Relaxed structures from a DFT study of a Si vacancy near the interface of Al2O3 on 4H-SiC(0001)

They can include metastable forms and reference structures, such as a clean host or a free molecule. Learned potentials proposed many of the starting structures, and made any amorphous part.

A periodic cell (Al50C75H4O81Si74, charge +2), relaxed in HSE06:
284
Lattice="11.0974 0 0 -0.4268 11.0892 0 0.2194 0.2714 24.2736" pbc="T T T"
C 8.171 0.78 0.134
C 10.318 3.07 0.233
C 7.309 3.73 0.22
C 4.281 4.424 0.193
C 6.481 6.641 0.233
C 0.433 8.197 0.213
C 5.581 9.611 0.196
C 0.051 0.074 0.3
C 5.172 1.502 0.334
C 3.425 7.506 0.296
C 8.672 8.897 0.262
C 2.585 10.468 0.287
C 2.212 2.325 0.375
C 1.285 5.225 0.374
C 9.457 5.965 0.435
Si 6.482 0.248 0.81
Si 8.6 2.504 0.795
Si 4.736 6.179 0.772
Si 6.889 8.386 0.791
Si 0.455 1.827 0.88
Si 5.607 3.255 0.852
Si 7.728 5.432 0.9
Si 1.698 7.006 0.873
Si 3.917 9.198 0.914
Si 0.873 9.884 0.891
Si 8.993 10.665 0.862
Si 3.485 1.062 0.99
Si 2.631 4.044 1.001
Si 9.913 7.686 0.987
Si 10.703 4.726 1.058
C 6.469 0.278 2.744
C 8.593 2.504 2.739
C 4.739 6.217 2.725
C 6.909 8.422 2.727
C 3.47 1.05 2.838
C 0.489 1.791 2.782
C 5.605 3.252 2.768
C 7.734 5.454 2.796
C 1.754 6.963 2.79
C 3.898 9.195 2.799
C 0.921 9.911 2.793
C 9.019 10.651 2.774
C 2.616 4.017 2.853
C 10.719 4.729 2.893
C 9.887 7.693 2.85
Si 1.753 0.55 3.416
Si 9.869 1.292 3.391
Si 6.889 2.004 3.38
Si 3.909 2.782 3.433
Si 8.999 4.215 3.428
Si 6.019 4.981 3.385
Si 3.046 5.75 3.413
Si 8.168 7.184 3.386
Si 5.193 7.941 3.358
Si 2.2 8.684 3.428
Si 10.306 9.428 3.414
Si 7.313 10.143 3.377
Si 4.34 10.905 3.411
Si 0.911 3.499 3.458
Si 0.069 6.464 3.458
C 1.755 0.553 5.31
C 9.868 1.29 5.297
C 6.873 1.989 5.317
C 3.899 2.779 5.321
C 0.915 3.501 5.339
C 9.013 4.219 5.32
C 6.026 4.984 5.289
C 3.05 5.74 5.31
C 0.079 6.461 5.339
C 8.186 7.179 5.297
C 5.199 7.949 5.315
C 2.225 8.693 5.346
C 10.309 9.429 5.308
C 7.307 10.137 5.324
C 4.315 10.914 5.299
Si 6.422 0.258 5.947
Si 3.456 1.058 5.917
Si 0.476 1.779 5.935
Si 8.575 2.499 5.93
Si 5.609 3.257 5.915
Si 2.62 4.013 5.935
Si 10.727 4.731 5.94
Si 7.741 5.453 5.899
Si 4.752 6.218 5.906
Si 1.784 6.966 5.95
Si 9.896 7.696 5.904
Si 6.924 8.396 5.856
Si 0.922 9.919 5.927
Si 9.024 10.66 5.903
Si 3.941 9.216 5.953
C 3.441 1.075 7.805
C 0.466 1.778 7.823
C 8.538 2.483 7.821
C 5.612 3.271 7.804
C 2.62 4.028 7.826
C 10.725 4.734 7.825
C 7.757 5.477 7.779
C 4.768 6.267 7.789
C 1.801 6.991 7.835
C 9.884 7.692 7.779
C 0.92 9.911 7.814
C 8.975 10.645 7.783
C 6.335 0.111 7.891
C 4.079 9.306 7.905
Si 5.121 1.571 8.447
Si 10.267 2.995 8.442
Si 4.328 4.514 8.447
Si 9.456 5.979 8.433
Si 6.484 6.665 8.397
Si 8.642 8.918 8.393
Si 10.72 11.139 8.443
Si 8.092 0.746 8.465
Si 2.173 2.307 8.457
Si 7.307 3.769 8.462
Si 1.341 5.248 8.472
Si 3.514 7.509 8.482
Si 0.492 8.192 8.455
Si 2.586 10.479 8.482
C 5.254 10.004 8.576
C 5.487 9.774 10.043
C 6.442 6.773 10.233
C 8.537 8.969 10.234
C 8.106 0.815 10.331
C 5.15 1.605 10.293
C 10.258 3.006 10.317
C 4.321 4.53 10.334
C 9.439 6.025 10.294
C 0.455 8.184 10.335
C 10.709 11.133 10.316
C 2.187 2.308 10.364
C 7.31 3.839 10.369
C 1.31 5.228 10.376
C 3.436 7.471 10.351
C 2.57 10.464 10.36
Si 6.832 8.49 10.848
Si 6.39 0.346 10.916
Si 0.461 1.783 10.906
Si 8.545 2.54 10.912
Si 5.614 3.31 10.932
Si 10.66 4.747 10.941
Si 4.755 6.267 10.92
Si 9.824 7.74 10.94
Si 3.851 9.201 10.897
Si 8.977 10.69 10.894
Si 3.474 1.097 10.982
Si 2.616 4.034 10.961
Si 7.757 5.609 10.997
Si 1.726 6.946 10.974
Si 0.878 9.892 10.971
H 0.49 1.726 12.377
H 4.822 6.258 12.403
O 6.824 8.445 12.442
O 6.175 0.284 12.521
O 10.486 4.698 12.516
O 3.896 9.302 12.511
O 9.048 10.745 12.518
O 3.648 1.171 12.646
O 8.434 2.448 12.563
O 5.616 3.211 12.593
O 2.787 4.037 12.634
O 7.833 5.887 12.59
O 1.794 6.904 12.623
O 9.663 7.958 12.57
O 0.863 9.662 12.601
Al 4.279 10.8 13.434
Al 7.976 7.528 13.491
Al 4.033 2.908 13.571
Al 9.419 4.053 13.731
Al 1.875 8.423 13.74
Al 10.106 9.434 13.699
Al 9.551 1.031 13.752
Al 6.916 2.417 13.782
Al 2.546 5.379 13.986
O 10.359 2.583 14.138
O 10.473 11.102 14.387
O 2.681 10.058 14.537
O 7.941 1.047 14.59
O 5.178 1.976 14.634
O 7.765 3.823 14.557
O 8.587 8.968 14.574
O 3.931 4.378 14.745
O 2.819 7.046 14.734
O 0.375 8.707 14.782
O 2.041 1.657 14.873
Al 1.088 11.043 14.869
O 1.253 4.522 14.977
Al 0.721 2.771 15.096
O 9.784 5.216 15.067
O 5.131 10.47 15.095
O 7.61 6.849 15.19
Al 7.967 5.181 15.715
Al 6.668 11.183 15.766
Al 0.139 5.474 16.016
Al 3.8 9.602 16.026
Al 4.738 1.383 16.238
Al 8.12 8.394 16.206
Al 4.443 4.384 16.438
Al 2.823 7.154 16.5
O 10.955 2.373 16.648
Al 0.346 8.603 16.625
O 0.571 10.672 16.605
O 6.23 4.365 16.748
O 0.962 6.878 16.651
O 4.508 8.002 16.805
O 2.284 8.877 16.81
O 6.395 1.378 16.887
O 7.339 10.017 16.888
O 3.451 11.113 16.966
O 4.041 2.764 17.138
O 9.675 8.46 17.135
O 8.884 5.079 17.314
O 3.246 5.524 17.27
Al 0.232 0.932 17.588
Al 6.849 2.943 17.7
O 0.345 4.684 17.654
O 7.272 7.44 17.687
Al 10.034 3.559 17.77
Al 1.921 10.43 17.831
O 8.53 2.622 18.097
Al 5.614 7.777 18.189
O 1.851 1.072 18.38
Al 1.879 5.153 18.43
Al 8.627 6.489 18.36
O 9.65 11.203 18.549
Al 3.272 2.1 18.587
O 0.564 9.059 18.611
Al 7.107 10.308 18.679
O 5.534 9.47 18.885
Al 9.879 9.084 18.976
O 10.639 2.588 19.239
O 2.371 3.538 19.214
O 2.71 9.948 19.306
Al 9.146 1.443 19.409
O 6.159 3.454 19.36
O 9.805 7.251 19.419
O 4.594 1.17 19.48
O 5.35 6.457 19.508
O 7.362 0.807 19.552
O 8.172 9.302 19.614
O 1.692 6.424 19.685
Al 4.3 10.45 19.679
O 8.125 5.518 19.765
Al 1.766 8.419 19.841
Al 6.469 5.113 19.945
Al 1.007 2.829 20.136
Al 5.92 2.038 20.451
O 3.343 8.107 20.65
Al 9.426 6.297 20.922
O 10.19 9.687 20.971
O 1.517 1.359 21.065
Al 4.42 6.879 21.05
O 9.615 1.142 21.21
O 0.676 4.176 21.205
Al 1.507 5.808 21.431
Al 8.499 9.182 21.412
O 4.491 10.311 21.443
Al 11.155 0.248 21.506
O 1.354 9.128 21.522
O 4.426 2.542 21.616
O 3.424 5.462 21.616
O 11.025 6.849 21.732
O 8.273 7.397 21.719
O 7.206 2.332 21.796
O 6.44 5.137 21.785
O 5.713 7.862 21.864
O 9.243 4.699 22.022
O 7.252 10.35 21.982
Al 2.993 1.435 22.139
Al 3.013 9.321 22.061
Al 8.253 0.932 22.383
Al 7.657 3.951 22.517
Al -0.019 8.535 22.521
Al 5.734 9.582 22.494
Al 3.953 4.057 22.621
Al 6.879 6.776 22.569
Al 10.834 4.22 22.743
O 9.349 9.133 23.141
O 2.764 10.96 23.068
O 0.375 0.314 23.163
O 2.62 2.809 23.198
O 1.22 5.266 23.238
O 3.533 8.069 23.168
H 5.367 1.768 23.514
H 9.73 6.285 23.621

A periodic cell (Al50C75H4O81Si74, charge +1, net moment 1 μB), relaxed in HSE06:
284
Lattice="11.0974 0 0 -0.4268 11.0892 0 0.2194 0.2714 24.2736" pbc="T T T"
C 8.171 0.797 0.134
C 10.322 3.084 0.231
C 7.309 3.75 0.222
C 4.276 4.441 0.187
C 6.477 6.66 0.237
C 0.427 8.21 0.221
C 5.577 9.629 0.198
C 0.05 0.088 0.302
C 5.169 1.519 0.333
C 3.422 7.523 0.302
C 8.668 8.912 0.266
C 2.582 10.481 0.29
C 2.213 2.337 0.383
C 1.285 5.239 0.375
C 9.454 5.981 0.439
Si 6.479 0.265 0.811
Si 8.603 2.524 0.794
Si 5.602 3.274 0.848
Si 4.731 6.195 0.777
Si 6.886 8.405 0.806
Si 0.456 1.84 0.886
Si 7.725 5.455 0.912
Si 1.694 7.02 0.882
Si 3.914 9.216 0.924
Si 0.87 9.897 0.899
Si 8.992 10.68 0.868
Si 3.487 1.071 1.001
Si 2.63 4.058 1.006
Si 9.904 7.702 1.002
Si 10.702 4.744 1.06
C 6.468 0.304 2.74
C 8.6 2.529 2.731
C 4.728 6.229 2.717
C 6.896 8.447 2.735
C 0.49 1.802 2.784
C 5.598 3.275 2.758
C 7.727 5.483 2.802
C 1.745 6.975 2.795
C 3.892 9.214 2.806
C 0.915 9.922 2.797
C 9.015 10.667 2.776
C 3.476 1.055 2.852
C 2.612 4.026 2.854
C 10.716 4.747 2.892
C 9.87 7.709 2.863
Si 1.753 0.556 3.425
Si 9.868 1.306 3.393
Si 6.892 2.039 3.352
Si 3.908 2.793 3.436
Si 8.993 4.246 3.43
Si 6.012 5.004 3.387
Si 3.038 5.76 3.422
Si 8.145 7.218 3.43
Si 5.179 7.948 3.37
Si 2.194 8.695 3.439
Si 10.299 9.441 3.429
Si 7.305 10.168 3.391
Si 4.354 10.914 3.434
Si 0.905 3.512 3.462
Si 0.054 6.484 3.472
C 1.762 0.55 5.314
C 9.868 1.304 5.296
C 6.891 2.061 5.271
C 3.901 2.776 5.321
C 0.906 3.507 5.339
C 9.005 4.265 5.316
C 6.015 5.005 5.284
C 3.034 5.737 5.315
C 0.048 6.481 5.349
C 8.129 7.239 5.339
C 5.168 7.939 5.277
C 2.216 8.693 5.349
C 10.303 9.44 5.317
C 7.295 10.176 5.327
C 4.354 10.911 5.358
Si 6.484 0.366 5.894
Si 3.468 1.046 5.92
Si 0.482 1.779 5.934
Si 8.594 2.545 5.907
Si 5.608 3.289 5.899
Si 2.613 4.006 5.937
Si 10.718 4.747 5.946
Si 7.719 5.498 5.926
Si 4.739 6.221 5.925
Si 9.85 7.717 5.941
Si 0.92 9.912 5.944
Si 9.018 10.663 5.912
Si 1.76 6.962 5.956
Si 6.823 8.458 5.976
Si 3.943 9.166 5.982
C 3.502 1.008 7.795
C 0.486 1.756 7.818
C 8.572 2.534 7.792
C 5.627 3.272 7.784
C 2.612 3.977 7.822
C 10.709 4.73 7.828
C 7.725 5.494 7.803
C 4.733 6.186 7.811
C 1.743 6.937 7.834
C 9.814 7.721 7.814
C 0.943 9.886 7.825
C 8.972 10.65 7.787
C 6.687 8.495 7.896
C 4.061 9.131 7.909
Si 8.155 0.824 8.385
Si 5.169 1.588 8.389
Si 10.291 2.993 8.438
Si 4.314 4.473 8.442
Si 9.426 5.986 8.446
Si 10.73 11.114 8.438
Si 2.201 2.252 8.453
Si 7.319 3.79 8.451
Si 1.323 5.205 8.464
Si 6.423 6.686 8.466
Si 3.461 7.402 8.468
Si 0.453 8.166 8.459
Si 8.488 8.937 8.453
Si 2.679 10.37 8.473
C 5.47 9.2 8.59
C 5.539 9.512 10.116
C 5.186 1.505 10.23
C 8.075 0.741 10.255
C 10.253 2.949 10.312
C 4.325 4.436 10.329
C 9.446 5.98 10.313
C 6.448 6.647 10.336
C 3.428 7.371 10.347
C 0.468 8.133 10.347
C 8.547 8.91 10.313
C 10.712 11.086 10.309
C 2.197 2.238 10.354
C 7.322 3.774 10.356
C 1.315 5.161 10.363
C 2.606 10.386 10.361
Si 6.362 0.164 10.826
Si 3.493 1.021 10.947
Si 0.463 1.728 10.897
Si 8.526 2.465 10.882
Si 5.635 3.224 10.9
Si 2.619 3.964 10.948
Si 10.672 4.696 10.933
Si 3.855 9.089 10.916
Si 0.893 9.85 10.95
Si 8.972 10.626 10.879
Si 7.779 5.519 11.035
Si 4.75 6.169 10.95
Si 1.728 6.876 10.97
Si 9.839 7.703 10.959
Si 6.846 8.37 10.954
H 0.49 1.687 12.371
H 4.72 6.135 12.439
O 5.683 11.155 12.427
O 8.404 2.381 12.533
O 10.571 4.651 12.514
O 9.034 10.745 12.503
O 3.674 1.124 12.613
O 5.627 3.136 12.564
O 2.783 3.98 12.622
O 1.806 6.833 12.629
O 9.716 7.898 12.606
O 6.864 8.277 12.554
O 3.736 9.156 12.565
O 0.873 9.661 12.588
O 7.984 5.712 12.655
Al 4.242 10.712 13.413
Al 4.031 2.876 13.547
Al 8.071 7.438 13.539
Al 9.534 1.043 13.716
Al 9.393 4.126 13.687
Al 1.99 8.446 13.667
Al 10.139 9.424 13.684
Al 6.924 2.424 13.788
Al 2.548 5.388 13.934
O 10.31 2.609 14.125
O 10.452 11.109 14.376
O 7.918 1.026 14.563
O 5.185 1.978 14.63
O 7.77 3.802 14.575
O 8.659 8.917 14.595
O 2.715 10.092 14.551
O 3.937 4.371 14.716
O 2.861 7.054 14.716
O 2.014 1.637 14.84
O 0.456 8.77 14.766
Al 1.071 11.009 14.844
Al 0.699 2.766 15.046
O 1.262 4.518 14.952
O 9.783 5.237 15.062
O 5.138 10.455 15.091
O 7.623 6.822 15.226
Al 7.963 5.154 15.736
Al 6.668 11.171 15.754
Al 0.158 5.473 15.986
Al 3.814 9.607 16.038
Al 4.745 1.376 16.225
Al 8.143 8.385 16.213
Al 4.444 4.379 16.407
Al 2.837 7.155 16.476
O 10.962 2.38 16.632
O 0.974 6.885 16.618
Al 0.369 8.612 16.599
O 0.579 10.669 16.602
O 6.235 4.359 16.743
O 4.524 8.005 16.812
O 2.302 8.878 16.82
O 6.401 1.37 16.882
O 7.353 10.013 16.882
O 3.467 11.116 16.984
O 4.047 2.762 17.124
O 9.699 8.461 17.141
O 8.89 5.068 17.323
O 3.254 5.524 17.254
Al 0.24 0.934 17.562
O 0.355 4.694 17.637
Al 6.853 2.935 17.695
O 7.289 7.445 17.704
Al 10.045 3.561 17.755
Al 1.926 10.432 17.834
O 8.536 2.62 18.084
Al 5.627 7.784 18.192
O 1.852 1.078 18.373
Al 1.887 5.159 18.415
Al 8.641 6.483 18.362
O 9.661 11.218 18.54
Al 3.277 2.103 18.572
O 0.578 9.066 18.618
Al 7.121 10.316 18.672
O 5.547 9.479 18.887
Al 9.894 9.08 18.97
O 10.639 2.61 19.238
O 2.377 3.543 19.203
O 2.718 9.962 19.314
Al 9.155 1.453 19.401
O 6.167 3.462 19.358
O 9.815 7.251 19.421
O 7.371 0.815 19.546
O 4.6 1.182 19.479
O 5.359 6.464 19.511
O 8.188 9.314 19.611
O 1.7 6.427 19.678
Al 4.31 10.462 19.677
O 8.133 5.521 19.77
Al 1.776 8.428 19.842
Al 6.477 5.12 19.946
Al 1.012 2.838 20.128
Al 5.92 2.052 20.454
O 3.351 8.114 20.651
Al 9.431 6.304 20.927
O 10.199 9.697 20.977
O 1.52 1.369 21.063
Al 4.429 6.887 21.052
O 9.618 1.152 21.206
O 0.687 4.183 21.205
Al 1.513 5.818 21.426
Al 8.506 9.194 21.413
O 4.497 10.321 21.443
Al 11.157 0.259 21.508
O 1.361 9.13 21.526
O 4.425 2.554 21.615
O 3.428 5.471 21.612
O 11.031 6.858 21.733
O 8.277 7.406 21.716
O 7.209 2.345 21.795
O 6.447 5.15 21.786
O 5.718 7.874 21.865
O 9.251 4.708 22.024
O 7.255 10.361 21.979
Al 2.993 1.444 22.141
Al 3.018 9.332 22.062
Al 8.257 0.943 22.384
Al 7.662 3.965 22.522
Al -0.016 8.545 22.529
Al 5.737 9.594 22.5
Al 3.948 4.067 22.625
Al 6.883 6.79 22.576
Al 10.844 4.23 22.744
O 9.346 9.144 23.143
O 2.765 10.97 23.068
O 0.375 0.329 23.164
O 2.623 2.815 23.204
O 1.229 5.277 23.235
O 3.534 8.084 23.172
H 5.358 1.781 23.513
H 9.726 6.303 23.625

A periodic cell (Al50C75H4O81Si74, net moment 2 μB), relaxed in HSE06:
284
Lattice="11.0974 0 0 -0.4268 11.0892 0 0.2194 0.2714 24.2736" pbc="T T T"
C 8.182 0.793 0.136
C 10.334 3.08 0.234
C 7.32 3.746 0.224
C 4.288 4.438 0.192
C 6.488 6.657 0.235
C 0.441 8.207 0.222
C 5.589 9.628 0.201
C 0.064 0.085 0.301
C 5.182 1.516 0.34
C 3.436 7.525 0.311
C 8.682 8.909 0.263
C 2.596 10.48 0.299
C 2.226 2.333 0.394
C 1.298 5.237 0.377
C 9.466 5.977 0.437
Si 6.492 0.263 0.827
Si 8.613 2.519 0.803
Si 4.743 6.193 0.786
Si 6.898 8.401 0.808
Si 0.469 1.836 0.894
Si 5.614 3.27 0.861
Si 7.736 5.452 0.915
Si 1.708 7.018 0.89
Si 3.93 9.219 0.941
Si 0.884 9.896 0.905
Si 9.006 10.677 0.87
Si 3.504 1.067 1.019
Si 2.642 4.055 1.014
Si 9.916 7.698 1.004
Si 10.715 4.741 1.064
C 6.488 0.299 2.748
C 8.611 2.524 2.734
C 4.741 6.227 2.72
C 6.911 8.441 2.727
C 0.505 1.798 2.787
C 5.612 3.27 2.765
C 7.738 5.479 2.801
C 1.76 6.975 2.798
C 3.912 9.22 2.821
C 0.934 9.919 2.797
C 9.034 10.662 2.769
C 3.498 1.049 2.869
C 2.626 4.024 2.86
C 10.73 4.744 2.892
C 9.884 7.705 2.86
Si 1.772 0.553 3.436
Si 9.881 1.3 3.399
Si 6.905 2.029 3.381
Si 9.006 4.242 3.434
Si 6.024 4.999 3.396
Si 3.052 5.758 3.429
Si 8.158 7.214 3.432
Si 5.195 7.948 3.378
Si 2.214 8.696 3.449
Si 10.317 9.437 3.429
Si 7.326 10.16 3.4
Si 3.922 2.789 3.452
Si 0.918 3.508 3.468
Si 0.068 6.481 3.475
Si 4.39 10.917 3.482
C 1.781 0.548 5.32
C 9.88 1.297 5.295
C 6.904 2.058 5.286
C 3.911 2.775 5.331
C 0.915 3.504 5.34
C 9.019 4.266 5.312
C 6.023 5.003 5.288
C 3.045 5.736 5.318
C 0.064 6.478 5.348
C 8.144 7.23 5.337
C 5.184 7.939 5.28
C 10.332 9.429 5.309
C 7.331 10.153 5.298
C 2.239 8.695 5.353
C 4.415 10.923 5.411
Si 3.493 1.042 5.948
Si 0.49 1.775 5.939
Si 8.599 2.546 5.91
Si 5.619 3.281 5.919
Si 2.622 4.004 5.945
Si 10.726 4.745 5.948
Si 7.728 5.493 5.927
Si 4.75 6.224 5.93
Si 9.864 7.713 5.939
Si 0.939 9.911 5.949
Si 9.04 10.644 5.908
Si 6.596 0.361 6.049
Si 1.774 6.966 5.959
Si 6.844 8.46 5.968
Si 3.968 9.181 5.993
C 3.446 1.034 7.816
C 0.468 1.762 7.818
C 8.56 2.533 7.783
C 5.601 3.304 7.796
C 2.603 3.986 7.828
C 10.706 4.727 7.827
C 7.723 5.492 7.803
C 4.727 6.204 7.813
C 1.745 6.941 7.835
C 9.821 7.712 7.811
C 0.957 9.884 7.829
C 9.023 10.629 7.778
C 6.694 8.497 7.892
C 4.066 9.147 7.917
Si 8.09 0.765 8.24
Si 5.136 1.591 8.397
Si 10.266 2.984 8.429
Si 7.302 3.78 8.441
Si 4.307 4.489 8.442
Si 9.423 5.981 8.44
Si 8.501 8.938 8.44
Si 10.733 11.111 8.428
Si 2.174 2.259 8.457
Si 1.317 5.209 8.46
Si 6.423 6.689 8.462
Si 3.46 7.418 8.467
Si 0.455 8.17 8.455
Si 2.68 10.389 8.477
C 5.475 9.203 8.589
C 5.532 9.515 10.116
C 8.041 0.726 10.182
C 5.149 1.525 10.26
C 10.233 2.948 10.306
C 4.31 4.45 10.333
C 9.438 5.979 10.309
C 6.443 6.648 10.337
C 3.419 7.379 10.348
C 0.461 8.139 10.346
C 8.542 8.906 10.303
C 10.701 11.089 10.301
C 2.173 2.248 10.364
C 7.306 3.772 10.351
C 1.303 5.167 10.361
C 2.597 10.398 10.37
Si 6.341 0.182 10.804
Si 8.5 2.44 10.839
Si 8.947 10.634 10.841
Si 0.442 1.731 10.892
Si 5.614 3.229 10.896
Si 2.606 3.971 10.944
Si 10.661 4.692 10.923
Si 4.741 6.178 10.948
Si 9.831 7.705 10.948
Si 6.841 8.374 10.947
Si 3.846 9.098 10.912
Si 0.882 9.861 10.943
Si 3.476 1.04 10.958
Si 7.772 5.511 11.025
Si 1.719 6.881 10.965
H 0.457 1.683 12.367
H 4.711 6.151 12.439
O 5.672 11.159 12.418
O 8.381 2.343 12.503
O 10.576 4.655 12.508
O 6.862 8.271 12.55
O 9.015 10.746 12.475
O 3.654 1.134 12.634
O 5.623 3.158 12.569
O 2.775 3.989 12.623
O 1.797 6.839 12.627
O 9.708 7.897 12.6
O 3.721 9.159 12.567
O 0.859 9.673 12.587
O 7.993 5.697 12.654
Al 4.23 10.725 13.401
Al 4.035 2.888 13.536
Al 8.07 7.434 13.528
Al 1.991 8.457 13.65
Al 9.51 1.052 13.678
Al 9.379 4.149 13.667
Al 10.119 9.436 13.658
Al 6.918 2.422 13.765
Al 2.536 5.39 13.923
O 10.281 2.619 14.115
O 10.419 11.115 14.366
O 7.907 1.029 14.558
O 5.18 1.989 14.63
O 7.763 3.802 14.563
O 8.653 8.913 14.589
O 2.705 10.093 14.553
O 3.926 4.376 14.715
O 2.854 7.056 14.713
O 0.449 8.792 14.758
Al 1.041 10.99 14.829
O 1.976 1.619 14.855
O 1.25 4.513 14.948
Al 0.673 2.76 15.033
O 9.773 5.247 15.056
O 5.124 10.47 15.095
O 7.614 6.821 15.222
Al 7.957 5.151 15.725
Al 6.663 11.174 15.748
Al 0.15 5.47 15.979
Al 3.798 9.612 16.031
Al 4.74 1.368 16.215
Al 8.138 8.384 16.204
Al 4.435 4.374 16.401
Al 2.827 7.154 16.469
O 10.942 2.381 16.631
O 0.961 6.887 16.605
Al 0.358 8.614 16.584
O 0.561 10.657 16.601
O 6.226 4.357 16.742
O 4.514 8.007 16.811
O 2.291 8.875 16.818
O 6.394 1.367 16.885
O 7.347 10.012 16.876
O 3.455 11.116 16.988
O 4.041 2.756 17.12
O 9.693 8.458 17.14
O 8.882 5.066 17.317
O 3.245 5.522 17.251
Al 0.228 0.929 17.546
O 0.347 4.696 17.635
Al 6.843 2.933 17.693
O 7.284 7.444 17.701
Al 10.037 3.562 17.756
Al 1.913 10.424 17.833
O 8.526 2.624 18.09
Al 5.621 7.783 18.187
O 1.838 1.071 18.369
Al 1.882 5.153 18.412
Al 8.637 6.482 18.357
O 9.648 11.224 18.533
Al 3.269 2.091 18.563
O 0.575 9.065 18.624
Al 7.121 10.315 18.668
O 5.546 9.477 18.885
Al 9.892 9.074 18.972
O 10.629 2.619 19.245
O 2.371 3.535 19.196
O 2.719 9.953 19.309
Al 9.15 1.455 19.403
O 6.161 3.46 19.359
O 9.815 7.244 19.417
O 7.367 0.811 19.547
O 4.594 1.179 19.48
O 5.357 6.463 19.511
O 8.186 9.309 19.608
O 1.701 6.42 19.677
Al 4.309 10.461 19.675
O 8.132 5.519 19.766
Al 1.773 8.428 19.848
Al 6.476 5.118 19.948
Al 1.009 2.834 20.128
Al 5.917 2.05 20.458
O 3.342 8.106 20.663
Al 9.435 6.301 20.926
O 10.199 9.698 20.962
O 1.524 1.368 21.061
Al 4.431 6.886 21.057
O 9.62 1.147 21.208
O 0.693 4.179 21.208
Al 1.521 5.813 21.428
Al 8.511 9.193 21.413
O 4.5 10.313 21.44
Al 11.161 0.254 21.509
O 1.362 9.141 21.53
O 4.429 2.55 21.618
O 3.436 5.465 21.613
O -0.058 6.859 21.727
O 8.281 7.404 21.714
O 7.213 2.342 21.793
O 6.454 5.147 21.785
O 5.724 7.871 21.862
O 9.258 4.706 22.021
O 7.258 10.358 21.979
Al 2.994 1.442 22.15
Al 3.021 9.333 22.073
Al 8.26 0.94 22.391
Al 7.668 3.961 22.527
Al -0.006 8.54 22.539
Al 5.74 9.591 22.507
Al 3.957 4.064 22.635
Al 6.888 6.787 22.578
Al 10.851 4.229 22.751
O 9.359 9.143 23.137
O 2.779 10.97 23.073
O 0.393 0.329 23.161
O 2.634 2.812 23.212
O 1.238 5.279 23.235
O 3.55 8.088 23.179
H 5.369 1.775 23.521
H 9.735 6.299 23.623
